First-principles data

Zr4Cu3As8 (space group P-42m) by r2SCAN meta-GGA → atomic volume 18 Å³ per atom
Bi2Au3Cs3 (space group R-3m, no. 166) by r²SCAN+rVV10 → formation energy per atom -0.4 eV/atom